First-principles data

C (space group Fd-3m), Sn_C-C_i, lowest-energy configuration for each charge state
functional: DD-r2SCAN
remark: depends on the cell's size; the spin is unsure
transition level ε(1+/0) measured from the VBM: 1.15 eV
pressure coefficient of the (+1/0) transition level relative to the valence band maximum: 4 meV/GPa
pressure coefficient of the energy separation from the (+1/0) level up to the CBM: 2 meV/GPa

ordered In0.25Al0.75As (space group P-43m), Nb_In defect, ordered alloy
functional: hybrid DFT (HSE06)
remark: less sure for a partly filled d or f shell
transition level ε(1+/0) measured from the VBM: 0.61 eV
transition level ε(1+/0) measured down from the CBM: 1.54 eV

2H-MoSe2 (space group P63/mmc), I on Se's site
functional: hybrid DFT (HSE06)
remark: not converged with the cell's size; this method missed its lab check
transition level ε(1+/0) measured from the VBM: 0.94 eV
transition level ε(1+/0) measured down from the CBM: 0.47 eV

monoclinic HfO2 (space group P21/c), Nb on Hf's site next to interstitial H, net spin 0 μB at charge 0 and 1 μB at charge -1
functional: HISS
remark: this method missed its lab check
transition level ε(0/1−) measured from the VBM: 4.73 eV
transition level ε(0/1−) measured down from the CBM: 1.84 eV

alpha-Al2O3, Ge_Al-Mg_Al, lowest-energy configuration for each charge state
functional: HSEsol
remark: not checked against measurements
transition level ε(1+/0) measured from the VBM: 0.15 eV
pressure coefficient of the (+1/0) transition level relative to the valence band maximum: -8 meV/GPa
pressure coefficient of the energy separation from the (+1/0) level up to the CBM: 58 meV/GPa

monoclinic Ga2O3, Be_Ga-Ca_Ga, lowest-energy configuration for each charge state
functional: hybrid DFT (HSE06)
remark: not checked against measurements
transition level ε(0/1−) measured from the VBM: 1.57 eV
pressure coefficient of the (0/-1) transition level relative to the valence band maximum: -17 meV/GPa
pressure coefficient of the energy separation from the (0/-1) level up to the CBM: 64 meV/GPa

substitutional fluorine on the sulfur sublattice of an unsupported 2H-WS2 monolayer at 2% tensile biaxial strain
functional: hybrid DFT (HSE06)
remark: such values missed their lab check
transition level ε(1+/0) measured from the VBM: 0.84 eV
transition level ε(1+/0) measured down from the CBM: 1.04 eV
charge-state transition energy E(+1/0) on the absolute vacuum scale: -5.19 eV
transition level ε(0/1−) measured from the VBM: 2.12 eV
transition level ε(0/1−) measured down from the CBM: -0.25 eV
charge-state transition energy E(0/-1) on the absolute vacuum scale: -3.91 eV

clausthalite (PbSe), N_Se defect
functional: HSE06 + a hydrogenic model with r2SCAN's band mass
remark: spin-orbit coupling matters here, and is left out; this method missed its lab check
transition level ε(0/1−) measured from the VBM: 0.00 eV
transition level ε(0/1−) measured down from the CBM: 0.72 eV

diamond cubic Si (space group Fd-3m), Se on Si's site next to interstitial Ni, net spin 0 μB at charge +2 and 1 μB at charge +1
functional: DFT (r2SCAN)
remark: this method missed its lab check
transition level ε(2+/1+) measured from the VBM: 0.13 eV
transition level ε(2+/1+) measured down from the CBM: 0.64 eV

α-quartz SiO2 (space group P3_221), F_O-V_O, total magnetic moment 0 μB for q = +3 and 1 μB for q = +2, metastable configuration at q = +3
functional: DFT (r2SCAN)
remark: one charge is never the lowest (negative U); the pair isn't bound at some charges; an unsure charge correction; this method missed its lab check
transition level ε(3+/2+) measured from the VBM: 0.14 eV
transition level ε(3+/2+) measured down from the CBM: 6.47 eV

C-type Y2O3, Zn_Y defect, 6-fold O-coordinated Y site, mean distance 2.28 Å, total magnetic moment 2 μB for q = +1 and 1 μB for q = 0
functional: HISS
remark: the same atoms are lower as another defect; this method missed its lab check
transition level ε(1+/0) measured from the VBM: 1.39 eV
transition level ε(1+/0) measured down from the CBM: 5.03 eV

ordered Mg0.5Zn0.5Se (space group P-4m2), Zr_Mg defect, ordered alloy
functional: G0W0@r2SCAN + r2SCAN+rVV10 relaxation energies
remark: less sure for a partly filled d or f shell; the host's gap may be too narrow; not converged with the cell's size; not checked against measurements
transition level ε(2+/1+) measured from the VBM: 1.95 eV

4H-SiC, C_Si-Mg_Si, first defect on the hexagonal (h) and second on the cubic (k) Si site, net magnetic moment 3 μB when the charge is +1 and 2 μB when it is 0
functional: DFT (r2SCAN)
remark: the spin is unsure; this method missed its lab check
transition level ε(1+/0) measured from the VBM: 0.04 eV
transition level ε(1+/0) measured down from the CBM: 2.57 eV

an extra La atom in amorphous Y2Si2O7, mean over cells' lowest sites
functional: DD-PBE0 on r2SCAN geometries
remark: not checked against measurements; a learned potential made the glass
transition level ε(3+/1+) measured from the VBM: 4.98 eV

indium antimonide InSb, Au_i defect
functional: HSE06 + a hydrogenic model with r2SCAN's band mass
remark: an unsure finite-size correction; a lower state may be missing; spin-orbit coupling matters here, and is left out; less sure for a partly filled d or f shell; this method missed its lab check
transition level ε(1+/0) measured from the VBM: 0.36 eV
transition level ε(1+/0) measured down from the CBM: 0.00 eV